Task: estimate the HSE result for a neutral vacancy on the O sublattice (V_O) in TeO₃ (tellurium(VI) oxide) in #182 (48-site supercell, μ_O at the O-rich limit) (remark: doubtful: it includes the strain energy of another functional's geometry).
Answer: E_form 1.9 eV